Computed values

B3LYP-D4/C-PCM with no outer waters run on aqueous [Hf(C3H2O4)2(OH)(H2O)2]⁻, pentagonal bipyramidal, singlet, ligand bound by 4 carboxyl O; ligand, in any protonation state: malonate finished: O-H bond length of the most positive H = 0.971 Å, zero-point energy = 445.3 kJ/mol, coordination number of Hf = 7
rev-vdW-DF2//r²SCAN+rVV10 run on bare Pt(111), reaction SiH4 → SiH3* + H* (dissociative adsorption), 1.07 nm² cell (remark: not checked against measurements; its electronic state is in doubt; other bonds change too) finished: reaction energy (from the separated reactants to the product) = -2.53 eV
a mean-field microkinetic model on RPBE//rev-vdW-DF2 (worse than guessing on published processes) run on thermal ALD of Rh on the Rh(211) surface from alternating pulses of [RhCl(PF3)2]2 and H2O, doses: 10 Pa for 2 s then 100 Pa for 10 s, with 5 s purges (remark: this model missed its lab check; every site acts as a step edge in the model; saturation is unsure, as dense layers rebuild the surface; unlimited, CVD-like growth from an endless supply of gas) finished: net Rh growth per cycle (400 °C) = 21 atoms/nm²
r²SCAN run on h-BN in P63/mmc, B on N's site next to Mg on B's site, at the measured lattice, charge -1 (remark: such values missed their lab check) finished: initial-state N 1s binding-energy shift from the perfect crystal (one atom 2.0 Å from the defect's centre, the lower in value of 2 sorts there) = -2.66 eV, initial-state N 1s binding-energy shift from the perfect crystal (one atom 2.0 Å from the defect's centre, the higher in value of 2 sorts there) = -2.56 eV, initial-state N 1s binding-energy shift from the perfect crystal (one atom 3.2 Å from the defect's centre, the lower in value of 2 sorts there) = -1.33 eV, initial-state N 1s binding-energy shift from the perfect crystal (mean over 2 atoms 3.2 Å from the defect's centre, the higher in value of 2 sorts there) = -0.55 eV, initial-state N 1s binding-energy shift from the perfect crystal (one atom 3.3 Å from the defect's centre) = 0.53 eV, initial-state N 1s binding-energy shift from the perfect crystal (one atom 3.9 Å from the defect's centre) = -1.46 eV
RPBE ΔSCF on r²SCAN+rVV10 geometries run on bare Al(111) surface, Cl atom (bonded to Al of the surface) of the adsorbed product of the step WCl5 → WCl4* + Cl*, coverage 0.91 per nm² (remark: its lab check passed, but had no case like this; the product may have lower forms) finished: core-level Cl 2p3/2 binding energy (from the Fermi level, calibrated to one measured line) = 198.05 eV
HSE06 run on tetragonal SrTiO3 in I4/mcm, Ru on Ti's site, net spin 2 μB at charge 0 and 1 μB at charge -1 (remark: depends on the cell's size; may include a distortion of the host itself) finished: mass-weighted displacement ΔQ between the charge states (0/-1) = 1.41 amu^½ Å, largest displacement of an atom between the charge states (0/-1) = 0.10 Å
B3LYP-D4/C-PCM with 12 explicit outer waters run on aqueous [Pt(C2H4NO2)(OH)3(H2O)] complex, octahedral, singlet, ligand bound by 1 amine N and 1 carboxyl O; ligand, in any protonation state: glycinate finished: mean bond length from Pt to the ligand's carboxyl O = 2.023 Å, mean bond length from Pt to the ligand's amine N = 2.057 Å, mean bond length from Pt to hydroxide = 2.003 Å, mean bond length from Pt to water = 2.066 Å, number of hydrogen bonds donated to the outer waters = 6, number of hydrogen bonds accepted from the outer waters = 7
DD-RSH-CAM run on beta-silicon nitride, Si-site Li (Li_{Si}) (remark: the carriers may be the host's own; a charge may not be stable) finished: transition level above valence band (+3/+1) = 0.69 eV, transition level below conduction band (+3/+1) = 6.19 eV, transition level above valence band (+1/0) = 1.15 eV, transition level below conduction band (+1/0) = 5.72 eV
LAK on r²SCAN geometries run on amorphous gallium zinc oxide with an atomic Ga:Zn ratio of 1:1, Ga atom (bonded to 4 O; 3.28 Å from the defect) at an O vacancy holding one H (charge +1; as H on metal; the missing O was bonded to 2 Ga and 1 Zn; nearest metals Ga at 1.5 Å, Ga at 2.1 Å, Zn at 2.3 Å, Ga at 3.3 Å and Ga at 3.4 Å) (remark: such values missed their lab check; a learned potential made the glass) finished: quadrupole coupling C_Q of ⁷¹Ga = 19.0 MHz
r²SCAN+rVV10 run on RuO2(110) clean surface, reaction MeOH → OMe* + H* (dissociative adsorption), 1.18 nm² cell (remark: r2SCAN+rVV10's magnetism here may be an artefact) finished: zero-point correction to the activation barrier (from the adsorbed state) = -0.14 eV, zero-point correction to the transition-state energy (relative to the separated reactants) = -0.04 eV, zero-point correction to the adsorption energy before reaction = 0.09 eV, zero-point correction to the reaction energy (from the separated reactants to the product) = 0.06 eV
DD-PBE0 on HSE06 geometries run on alpha-aluminum oxide in R-3c, Al-site Nb (Nb_{Al}), charge 0, spin 1, about C3 symmetry, nucleus: Nb with 6 O at 2.04 to 2.13 Å, part of the defect and with the most spin (remark: not checked against measurements) finished: quadrupole coupling eQVzz/h of ⁹³Nb = -125 MHz
r²SCAN run on an α-In2Se3-type monolayer of GaInSSe2 (Se-Ga-S-In-Se from the bottom), the polar form is the one with its fourfold metal below, in the reversed form with its fourfold metal above, on the polar form's lattice (remark: not checked against measurements) finished: energy relative to the polar form = 606.30 meV per 5-atom cell, electrostatic potential step (vacuum above minus below) = 1.209 V